{"formula": "Cs2AgAuSe2", "sg": "P-6m2, #187", "xc": "vdW-DF3-opt1", "lowest zone-center optical phonon frequency (negative if imaginary) [cm⁻¹]": 37.94}
{"formula": "La2AgAuIn4", "sg": "Amm2, #38", "xc": "HSE06", "volume [Å³/atom]": 24.9}
{"formula": "VFeCoRh", "sg": "Pmmm, #47", "xc": "PBEsol+DMFT", "maximum dynamically screened moment of a d shell in the paramagnetic state [μB]": 0.942, "largest instantaneous d-shell magnetic moment [μB]": 2.015, "quasiparticle mass enhancement": 1.944}
{"formula": "NbReS3Se", "sg": "P3m1, #156", "xc": "r2SCAN", "average DOS within approximately ±0.2 eV of the Fermi level [states/eV per atom]": 0.631, "spin polarisation of the electronic states near the Fermi level [%]": 39.00, "maximum site-projected spin moment [μB]": 0.638}
{"formula": "CaRhAs", "sg": "P213", "xc": "PBEsol", "volume [Å³/atom]": 21.2}
{"formula": "ScTaO4", "sg": "Cmmm, #65", "xc": "PBEsol", "reciprocal of the direction-averaged inverse hole effective mass [m₀]": 2.111, "G_H [GPa]": 95.25, "Young's modulus (Voigt–Reuss–Hill average) [GPa]": 247.1, "Hill-averaged Poisson ratio": 0.297, "polycrystalline longitudinal sound velocity [km s⁻¹]": 6.978}
{"formula": "AlYZn2", "sg": "Fm-3m, #225", "xc": "LDA", "remark": "without LO-TO splitting", "highest optical phonon frequency at Γ [cm⁻¹]": 213}
{"formula": "Xe", "sg": "Fm-3m, #225", "xc": "r2SCAN+D3(BJ)", "volume [Å³/atom]": 61.1}
{"formula": "V6CSe2", "sg": "C2/m, #12", "xc": "r2SCAN", "calculated E_gap [eV]": 0.00}
{"formula": "WIr5", "sg": "Amm2", "case": "+1.2% biaxial strain in the (100) plane", "xc": "r2SCAN", "maximum first-shell W–neighbour separation r_max [Å]": 2.809, "out-of-plane strain ε_⊥ for the (100) orientation [%]": -0.791}
{"formula": "K3CeP2S8", "sg": "P21/c, #14", "xc": "HSEsol", "calculated E_gap [eV]": 3.45}
{"formula": "ordered SnSe0.25S0.75Te", "sg": "Cm, #8", "xc": "vdW-DF-cx", "average DOS within approximately ±0.4 eV of the Fermi level [states/eV per atom]": 0.253}
{"formula": "LaAg4Al3", "sg": "R-3m, #166", "xc": "PET-OMat-S (machine-learned potential)", "elastic modulus C44 [GPa]": 19.26, "Hill-averaged Poisson ratio": 0.361, "polycrystalline longitudinal sound velocity [km s⁻¹]": 3.997, "speed of sound (shear waves, polycrystal) [km s⁻¹]": 1.866, "Debye temperature Θ_D from the average sound velocity [K]": 230.2}
{"formula": "Ag2MnI6", "sg": "Fm-3m, #225", "xc": "MS1", "net magnetic moment μ [μB/atom]": 0.34}
{"formula": "ordered Mg0.5Zn0.5S0.5Te0.25Se0.25", "sg": "Pm, #6", "xc": "PBEsol", "reciprocal of the direction-averaged inverse hole effective mass [m₀]": 0.442, "median optical excitation energy [eV]": 5.497}
{"formula": "C8H8OSe2", "sg": "P-1, #2", "xc": "r2SCAN+D3(BJ)", "remark": "doubtful: two programs disagree under rVV10", "effective mass of electrons [m₀]": 5.21}
{"formula": "KAg3HgC6N6", "sg": "P312, #149", "xc": "SevenNet-0 (machine-learned potential)", "elastic modulus C11 [GPa]": 18.03, "elastic modulus C12 [GPa]": 15.91, "elastic modulus C13 [GPa]": 29.36, "elastic modulus C33 [GPa]": 81.07, "elastic modulus C44 [GPa]": -11.42}
{"formula": "PbNi2F6", "sg": "P-31m, #162", "xc": "r2SCAN+SOC", "calculated E_gap [eV]": 2.88}
{"formula": "Ba2SnO2Se2", "sg": "P21/m, #11", "xc": "HSE06", "calculated E_gap [eV]": 2.56}
{"formula": "Gd2SbO2", "sg": "I4/mmm, #139", "case": "using the Sc2SbO2 cell parameters", "xc": "PBEsol", "average DOS within approximately ±0.2 eV of the Fermi level [states/eV per atom]": 0.137, "spin polarisation of the electronic states near the Fermi level [%]": -1.83, "maximum site-projected spin moment [μB]": 6.748}
{"formula": "ordered HfSe0.75Te1.25", "case": "two-dimensional (2D) nanosheet, strained -0.75% along both in-plane axes", "xc": "r2SCAN", "valence band maximum below the vacuum level [eV]": 4.83}
{"formula": "RbAu2PSe4", "sg": "I222, #23", "case": "under biaxial strain of +1.5% in the (001) plane", "xc": "HSE06", "effective mass of electrons [m₀]": 0.36}
{"formula": "Zr4CrMn3", "sg": "P4/mmm, #123", "xc": "r2SCAN", "net magnetic moment μ [μB/atom]": 1.12}
{"formula": "LaCrO4", "sg": "I41/a, #88", "case": "alternating spin-up and spin-down (001) planes", "xc": "PBEsol+SOC", "remark": "doubtful: it includes the strain energy of another functional's geometry", "energy difference ΔE relative to the ferromagnetically initialised solution [meV per Cr atom]": 17.89}